Simulation summary

When the reaction Si-N + HCl → Si-Cl + H-N of one molecule with one Si-N bond in amorphous SiOCN with 11% H (modelled as Si40O40N18C10H14) (at one 1.75 Å bond picked for a low product, with the attacked Si bonded to 2 O and 2 N, and the leaving N to 3 Si at angles of 125° and 126° to the bond, with the molecule beside it, before it reacts) is calculated with r2SCAN+rVV10 (remark: the glass is a bond-switching model), the r(Si_attacked–N_leaving) is 1.75 Å, the r(Si_attacked–Cl_molecule) is 3.84 Å, the d(Cl_molecule–H_transferred) is 1.29 Å and the distance d(N–H) between the leaving and transferred atoms is 4.59 Å.
We ran r2SCAN+rVV10 on the reaction Si-N + HCl → Si-Cl + H-N of one molecule with one Si-N bond in hydrogenated amorphous silicon carbonitride (SiCN:H) with 39% H (modelled as Si36N22C28H54) (at one 1.77 Å bond picked for a low transition state, with the attacked Si bonded to 2 N and 2 C, and the leaving N to 1 H and 2 Si at angles of 116° and 118° to the bond, in the product) (remark: the glass is a bond-switching model; the molecule falls apart with no barrier; the attacked bond doesn't fully break) and found that its r(Si_attacked–N_leaving) is 2.08 Å, its r(Si_attacked–Cl_molecule) is 2.26 Å, its d(Cl_molecule–H_transferred) is 2.51 Å and its distance d(N–H) between the leaving and transferred atoms is 1.03 Å.